The (100) face of W<sub>2</sub>Y<sub>2</sub>LaN<sub>7</sub> (Cmc2<sub>1</sub>) was studied in DFT (r2SCAN), where its surface energy equals 1.39 J/m2.
Within DFT (r2SCAN), the (503) face of Ba<sub>7</sub>Ge<sub>2</sub>S<sub>6</sub> (Imm2) is found to have a surface energy of 0.37 J/m2.
Within DFT (r2SCAN), the (10-10) face of Tl<sub>2</sub>GeO<sub>3</sub> (P6<sub>3</sub>/mmc) is found to have a surface energy of 0.23 J/m2.
Within DFT (r2SCAN), the (211) face of Mo<sub>3</sub>K<sub>2</sub>Te<sub>4</sub> (Pm-3m) is found to have a surface energy of 0.20 J/m2.
Within r2SCAN+rVV10, the (010) face of AlMg<sub>2</sub>CuTe<sub>4</sub> (Pc) is found to have a surface energy of 0.36 J/m2.
The (213) face of Be<sub>2</sub>BPN<sub>4</sub> (I-4) was studied in DFT (r2SCAN), where its surface energy equals 2.97 J/m2.
Within DFT (r2SCAN), the (0001) face of GaInO<sub>3</sub> (R-3) is found to have a surface energy of 1.23 J/m2.
Within DFT (PBEsol), the (001) face of Pa<sub>3</sub>YN<sub>4</sub> (P4/nmm) is found to have a surface energy of 1.32 J/m2.
Within DFT (r2SCAN), the (111) surface of MgAl3SnN5 (C2221) (remark: may be polar) is found to have a surface energy of 2.33 J/m2.
The (001) face of AgCuPd<sub>2</sub> (P4/mmm) was studied in r2SCAN+rVV10, where its surface energy equals 1.73 J/m2.
Within DFT (r2SCAN), the (103) face of Hg<sub>5</sub>K<sub>16</sub>Te<sub>8</sub> (P4/mmm) is found to have a surface energy of 0.24 J/m2.
The (11-23) face of Al<sub>3</sub>CuO<sub>6</sub> (R-3) was studied in r2SCAN+U, where its surface energy equals 1.80 J/m2.